Computed values

## CH2* on the Ni-terminated δ-Ni2Si(100) surface (axes b < a < c)
rev-vdW-DF2 results
Bader charge on the adsorbate (net): -0.86 e
adsorbate-induced work function change, one adsorbate per 1.05 nm²: -0.05 eV
highest harmonic wavenumber of the adsorbate: 3065 cm^-1

## amorphous oxide with a metal composition of In:Ga:Zn = 4:2:3, In atom (with a share of the trapped electrons; neighbours O at 2.14, 2.15 and 2.24 Å; nearest metal Zn at 2.52 Å; 1.83 Å from the defect) at an O vacancy holding one H (charge -1; as H on metal; the missing O was bonded to 1 In, 1 Ga and 1 Zn; nearest metals Zn at 1.8 Å, In at 1.8 Å, In at 2.8 Å, In at 2.9 Å and Ga at 3.1 Å)
r2SCAN ΔSCF results
remark: not checked against measurements; a learned potential made the glass; metals trap two of the electrons, and in HSE06 such forms are almost never as stable as charge +1; without the cell's charged background, about 0.2 eV higher per unit of positive charge
ΔEB(In 3d) with respect to the pristine-film In average: -0.52 eV

## Ru1 Si1 [Pm-3m, No. 221], under [100] uniaxial tensile stress
DFT (r2SCAN) results
volumetric strain at a tensile strain of 1%: 0.6 %
volumetric strain at a tensile strain of 2.5%: 1.4 %
volumetric strain at a tensile strain of 5%: 2.9 %
volumetric strain at a tensile strain of 7.5%: 4.1 %

## Si(100)-(2×1), with one H on each dimer atom, after replacing 1.7 H per nm² by Br, 1.18 nm² cell
r2SCAN+rVV10 results
remark: this method missed its lab check on level shifts
modification-induced vacuum level shift, measured against the potential deep inside the slab: 0.39 eV

## gaseous TaCpCl4, name: tetrachloro(cyclopentadienyl)tantalum
ωB97X-D3(BJ) results
zero-point energy: 2.503 eV

## F on O's site in amorphous Ga-Zn oxide (Ga:Zn = 2:1), at an O site originally bonded to Ga at 1.85 Å, Ga at 2.03 Å, Zn at 2.12 Å, Zn at 2.15 Å, Fermi level at the conduction band minimum, against ½F2 and ½O2
HISS results
remark: a learned potential made the glass; not checked against measurements; one site in one model
charged-state formation energy (q = +1): -0.10 eV

## amorphous oxide with a metal composition of In:Ga:Zn = 1:1:2, O atom (bonded to 1 In, 1 Ga and 1 Zn at 1.85 to 2.09 Å), non-defective cell, melt-quench realization 4
r2SCAN with semicore states results
remark: such values missed their lab check; a learned potential made the glass
¹⁷O quadrupole coupling C_Q (eQV_zz/h): 5.41 MHz

## N on O's site in amorphous In-Ga-Zn oxide (In:Ga:Zn = 2:3:1), at an O site originally bonded to Ga at 1.86 Å, In at 2.05 Å, Ga at 2.23 Å
HSE06 (relaxed in HSE06) results
remark: a learned potential made the glass; not checked against measurements, and a related check on crystals missed; one site in one model; may include the glass's own relaxation
donor level (+/0) below Ec: 0.63 eV
acceptor level (0/−) below Ec: 1.17 eV
transition level (+/−) above Ev: 1.89 eV
donor level (+/0) above Ev: 2.16 eV
acceptor level (0/−) above Ev: 1.62 eV

## O diffusion along the Σ3 (110) twist grain boundary in bcc Mo
DFT (PBEsol) results
remark: the same calculation in r2SCAN missed its lab check
activation energy for diffusion along [1-12] (including any defect formation energy): 0.94 eV
activation energy for diffusion along [1-1-1] (including any defect formation energy): 0.99 eV

## the Σ15 (5-12)[11-2] symmetric tilt grain boundary in L12 Al3Sc
PBEsol + Landauer transport results
remark: the same calculation in r2SCAN missed its lab check on pure metals' clean boundaries
areal resistance: 1.48 fΩ m²
average electron reflection coefficient: 46.1 %
area-normalized Landauer conductance: 0.3118 ×10¹⁵ S/m²

## aqueous conversion of [Au(CH2N5)(H2O)] (linear, singlet, ligand bound by 1 ring N) to [Au(CH3N5)(OH)] (linear, singlet, ligand bound by 1 ring N, protonated at ring N), balanced by liquid water; ligand, in any protonation state: 5-aminotetrazolate
ωB97M-V/SMD//B3LYP-D4 with 12 explicit outer waters and a learned potential's vibrations results
remark: not checked against measurements; unsure by about 10 kJ/mol
standard-state Gibbs free energy change (25 °C): 25.0 kJ/mol

## a free-standing (011) film of 8 cation layers cut from monoclinic (P21/c) HfO2, with 1 × (O replaced by NH) on each face per 37 Å² cell
r2SCAN+rVV10 results
remark: not checked against measurements; sensitive to the arrangement of H
magnitude of the vacuum-level offset between the two faces: 0.01 eV
IP − IP_bare (each from the bulk valence band edge and averaged over both faces): 0.04 eV

## dissociative ionization of gas-phase ReOCl by electron impact to give ReCl⁺ + O + 2e⁻
CCSD(T)//ωB97X-D3(BJ) results
remark: not checked against measurements; a large triples correction; includes a large, rough spin-orbit shift
0 K thermochemical limit for the reaction: 14.54 eV

## gas-phase dissociative ionization e⁻ + Ir(C5Me5)(C2H4)2 → Ir(C5Me5)(C2H4) + C2H4⁺ + 2 e⁻
r2SCAN-D4//ωB97X-D3(BJ) results
remark: not checked against measurements
0 K thermochemical limit for the reaction: 12.26 eV

## CH3NH(ads) → CH3(ads) + NH(ads) on Al3Ti(110) with Al termination
rev-vdW-DF2 results
C-N separation at the saddle point for the dissociating bond: 2.09 Å
magnitude of the TS imaginary frequency with the slab atoms held fixed: 564 cm^-1
transition-state net Bader charge of the adsorbate: -1.33 e
ΔE_ZPE‡ for the forward reaction: -0.15 eV

## gaseous c-C2H4O, name: ethylene oxide
r2SCAN-D4//ωB97X-D3(BJ) results
adiabatic IE: 10.21 eV

## lone calcium atom on a free-standing one-layer 1H-MoS2 membrane with one missing S atom in the top face
r2SCAN+rVV10 results
remark: this method missed its lab check
E_ads at the most favorable site, referenced to the isolated atom, positive for binding: 4.25 eV
adsorption energy at the most stable site relative to bulk Ca, negative if more stable than the bulk: -2.01 eV
relative energy of the deepest site (zero: adatom on pristine sheet): -2.49 eV

## hydroxylated monoclinic ZrO2(-111), with 4.5 bridging OH per nm², tetrakis(dimethylamido)hafnium adsorbed on a full inhibitor layer of trimethoxy(propyl)silane (bound by Si(nPr)(OMe)3 + H* → SiC5H13O2* + CH4O; 2.3 per nm²), less one molecule per cell,, 1.33 nm² cell
transition-state theory on optB88-vdW//r2SCAN+rVV10 results
remark: not checked against measurements; with estimated vibrations
Arrhenius activation energy of molecular desorption at 250 °C: 2.09 eV
log10 k_des (k_des in s⁻¹) for desorption of the intact molecule at 150 °C: 0.2
log10 k_des (k_des in s⁻¹) for desorption of the intact molecule at 250 °C: 5.0
log10 k_des (k_des in s⁻¹) for desorption of the intact molecule at 350 °C: 8.2

## reaction BeI2(g) → BeI(g) + I(g)
CCSD(T)//ωB97X-D3(BJ) results
remark: not checked against measurements
D_0: 3.97 eV

## reaction RhCp(CO)2* + O* → RhCp(CO)* + CO2* on Rh(211)
rev-vdW-DF2 results
remark: the saddle is only one stage's, and another may be higher; the barrier may be far too high, as the path may not begin at the reactant's lowest pose; DFT didn't follow the whole path
Rh-C separation at the saddle point for the dissociating bond: 2.90 Å
C···O distance in the TS geometry (bond making): 1.82 Å
magnitude of the TS imaginary frequency with the slab atoms held fixed: 418 cm^-1
transition-state net Bader charge of the adsorbate: -1.08 e
ΔE_ZPE‡ for the forward reaction: -0.07 eV

## low quartz (SiO2), Sc_{Si} center, charge +1, spin 1, about C1 symmetry, nucleus: O with 2 Si at 1.62 Å, 5.2 Å from the atom with the most spin
r2SCAN on HSE06 geometries results
remark: a lower, rearranged state exists
quadrupolar coupling constant χ of oxygen-17: -4.53 MHz
spin-up minus spin-down electron count in the atom's Voronoi cell: 0.116 electrons

## near-interface V_O, SiO2 on Si-strained Si0.75Ge0.25(001), d = 0.2 Å from interface 2 into Si0.75Ge0.25, NN: 2 Si
hybrid DFT (HSE06) results
remark: one site in one model; one charge is only metastable; a charge may be bound only by the small cell; this method missed its lab check
Fermi level position above the Si0.75Ge0.25 VBM where the stable charge state changes between +2 and +1: -1.04 eV
(+2/+1) charge transition level below the CBM of Si0.75Ge0.25: 1.96 eV
(+2/+1) charge transition level above the a-SiO2 VBM: 3.34 eV
depth of the (+2/+1) defect level below the conduction band edge of amorphous SiO2: 4.13 eV
Fermi level position above the Si0.75Ge0.25 VBM where the stable charge state changes between +1 and 0: -1.01 eV
(+1/0) charge transition level below the CBM of Si0.75Ge0.25: 1.92 eV

## Nb segregant at the O-terminated Mo(110)/SiO2(0001) coincidence interface (SiO2 as α-quartz), solute occupying the most open Mo site, one per 1.19 nm², surface cells matched 17:6, rotated by 4.7°, SiO2 strained -0.9% and -4.3%
DFT (r2SCAN) results
remark: not checked against measurements; an idealized interface, with no sites tried inside the SiO2; the partner has distorted
solute binding energy relative to a substitutional site in bulk Mo, negative if bound: -0.06 eV

## adatom-bearing Ru(0001), added Ru atom (originally bonded to 3 Ru) carrying 3 HCOO, 1.57 nm^2 surface supercell
r2SCAN+rVV10 results
remark: a state may be metastable; its electronic state is in doubt
Bader charge on Ru: 0.67 e
net Bader charge of all ligands: -1.89 e
outward displacement of the Ru atom: -0.05 Å
smallest bond length linking the ruthenium atom to the surface: 2.38 Å
number of remaining Ru–surface bonds: 3

## clean (10-10) surface of AlN, C atom (in C5H7O2; bonded to H and 2 C) of reacted acetylacetone (enol) (split into C5H7O2 (on Al and N) and H (on N)), surface coverage 1.08 nm⁻²
r2SCAN ΔSCF on r2SCAN+rVV10 geometries results
remark: its lab check passed, but had no case like this; other products may be lower
C 1s BE (vs. E_vac of the adsorbate-free surface, one-point calibration to experiment): 288.12 eV

## nitrogen substituting for oxygen in amorphous indium gallium zinc oxide (In:Ga:Zn = 1:1:4), O site with Ga–O = 1.84 Å, Zn–O = 1.99, 2.25 Å and In–O = 2.18 Å before defect formation
HSE06 (relaxed in HSE06) results
remark: a learned potential made the glass; not checked against measurements, and a related check on crystals missed; one site in one model
donor level (+/0) below Ec: 1.29 eV
acceptor level (0/−) below Ec: 1.03 eV
transition level (+/−) above Ev: 1.20 eV
donor level (+/0) above Ev: 1.07 eV
acceptor level (0/−) above Ev: 1.32 eV

## TiN(001)/m-ZrO2(010)/TiN(001) stack with an interstitial H, at a depth of 3.6 Å into the electrode from interface 2, 9.2×10¹³ cm⁻²
hybrid DFT (HSE06) results
remark: one site in one model; not checked against measurements
E^f at EF of the metal electrode, vs. H2 molecules: 2.26 eV

## Ga1 P1 [F-43m, No. 216], Sn on Ga's site at the intrinsic stacking fault on (111), q = +1, with respect to the same defect in the bulk on the polar fault's low-energy side
r2SCAN (VASP) results
remark: not checked against measurements; uncertain by about 0.005 eV from the potential step across the fault
E_seg (hexagonal stacking, 0.4 Å from the fault midplane toward the cation face): -0.035 eV
relative energy of the site in a hexagonally stacked layer 2.8 Å from the fault centre towards the anion-terminated face: -0.022 eV
segregation energy in a cubic-stacked layer 3.6 Å from the fault centre towards the cation face: -0.013 eV
site energy at 5.9 Å from the fault center toward the anion face (cubic stacking): -0.001 eV
segregation energy in a cubic-stacked layer 9.9 Å from the fault centre towards the cation face: 0.002 eV

## gaseous ZrF4(SMe2), name: (dimethyl sulfide)tetrafluorozirconium
ωB97M-V//ωB97X-D3(BJ) results
sulfur 3p content of the orbital containing the added electron in the fragmented negative ion: 75 %
carbon 2p content of the orbital containing the added electron in the fragmented negative ion: 16 %
hydrogen 1s content of the orbital containing the added electron in the fragmented negative ion: 4 %
r.m.s. radius of the captured electron's orbital in the anion after dissociation: 1.9 Å

## Cu1 Sn3 Zr5 [P6_3/mcm, No. 193], r2SCAN-relaxed structure
r2SCAN+SOC + Boltzmann transport with a constant mean free path results
remark: the same calculation in r2SCAN missed its lab check; a component's sign depends on the scattering that is assumed; may not be converged; so anisotropic that a polycrystal's value can lie far from the mean
weak-field ordinary Hall coefficient at 295 K with the magnetic field along the a axis: 0.553 ×10⁻¹⁰ m³/C
weak-field ordinary Hall constant at 295 K for a c-axis field (positive if hole-like): 6.38 ×10⁻¹⁰ m³/C
ordinary ⟨RH⟩ (295 K, B → 0, orientation average): 2.50 ×10⁻¹⁰ m³/C

## monoclinic (P21/c) ZrO2 with Ge on 12.5% of the cation sites, with the dopants filling adjacent cation planes in turn, normal to the polar phase's b axis, stress-free, Zr28Ge4O64 cell
DFT (PBEsol) results
remark: not checked against measurements; the monoclinic phase is strongly distorted
short lattice constant of the pseudocubic cell: 5.082 Å
intermediate pseudo-cubic cell parameter: 5.123 Å
pseudocubic long-axis length: 5.343 Å

## tetragonal BaTiO3 [P4mm], Y on Ti's site
r2SCAN with HSE06 band edges + a polaron self-interaction correction results
remark: the perfect host is probably unstable at 0 K; such peaks were too low in GaN; this method missed its lab check on levels
peak photon energy emitted if electron capture by the 0 charge state is radiative: 2.12 eV